DFT results

When (CH3)2NNH2* → CH3N(CH2)NH2* + H* on Ru(0001) with 0.6 p-cymene molecules per nm² preadsorbed (1.59 nm² cell, cymene: p-cymene) is calculated with optB88-vdW//rev-vdW-DF2 (remark: the same calculation in rev-vdW-DF2 missed its lab check on clean surfaces' barriers; the clean surface's cell may differ in width), the E<sub>TS</sub>(covered) − E<sub>TS</sub>(clean), both relative to the gas phase is 0.29 eV.